DFT results

HSE03 gives the (010) face of Hf2S3 (C2/m) (film 21.2 angstroms in thickness) a D(E) averaged from about 0.2 eV below to about 0.2 eV above EF of 0.286 states/eV per atom.
mBEEF gives the (100) face of MnIr2Co (I-4m2) (film 7.3 angstroms in thickness) a D(E) averaged from about 0.2 eV below to about 0.2 eV above EF of 0.862 states/eV per atom, a spin polarization around the Fermi energy of 1.67 % and a largest on-site spin moment of 3.990 μB.
WC predicts that Ca3Y (P4/nmm) has a D(E) averaged from about 0.2 eV below to about 0.2 eV above EF of 1.360 states/eV per atom.
r2SCAN predicts that a slab cut parallel to the (100) plane of HfZrZn4 (thickness ≈ 8 Å, indexed as {11-20} in the underlying hexagonal cell, Li substituted for the outermost Zn) has a D(E) averaged from about 0.2 eV below to about 0.2 eV above EF of 0.951 states/eV per atom.